{"compound": "ZrSnPt3Se10", "space_group": "P3m1", "method": "vdW-DF-C09", "remark": "doubtful: it includes the strain energy of another functional's geometry", "E_form [eV per atom]": -0.54}
{"compound": "Pt5S8Se2", "space_group": "P-3m1", "method": "r2SCAN+D3(BJ)", "E_form [eV per atom]": -0.49}
{"compound": "Pd2Ni2GeTi", "space_group": "P4mm", "method": "LDA", "remark": "doubtful: it includes the strain energy of another functional's geometry", "E_form [eV per atom]": -0.39}
{"compound": "Ni7Pd2", "space_group": "P-31m", "method": "GAM", "E_form [eV per atom]": 0.06}